AuAgCu4Y6 [No. 139] / DFT (PBEsol) / cell parameter a: 4.915 Å / unit-cell parameter c: 20.81 Å / mass per unit volume: 7.216 g/cc / mean nearest-neighbor separation: 2.984 Å
Ni3Pd3Fe2 [No. 47], (001) biaxial strain, ε = -1% / DFT (PBEsol) / E(ε) − E(0): 2.191 meV atom⁻¹ / ⟨σ_∥⟩ (tension positive): -2.690 GPa